First-principles data

| Compound | System | Method | Remark | Result |
|---|---|---|---|---|
| fluorinated wurtzite ZnO(10-10), with 11.9 F per nm² | surface Zn atom (bonded to 3 O and F; 2.6 Å below the surface's top heavy atom; one of 4 alike) | r²SCAN+rVV10 | the surface is metastable, as it has a lower form | smallest bond length d(Zn–O) 1.87 angstrom; Zn-O bond length (max) 1.98 angstrom; length of the Zn–F bond 2.05 angstrom |
| OH-terminated amorphous InGaZnO4 (6.9 OH nm⁻²) | surface Zn atom (bonded to 3 O, and to O of the adsorbate; 1.1 Å below the adsorbate-free surface's top heavy atom) beside the adsorbed product of the step O-ZnEt* + H2O → O-Zn(OH)* + C2H6 (earlier: ZnEt2 binds at O-H and loses Et as C2H6), surface concentration Γ = 0.86 nm⁻² | r²SCAN+rVV10 | one small patch, and a learned potential made the glass; the surface is metastable, as it has a lower form; the product may have lower forms | smallest bond length d(Zn–O) 1.93 angstrom; Zn-O bond length (max) 1.98 angstrom; bond length between surface Zn and adsorbate O 2.02 angstrom |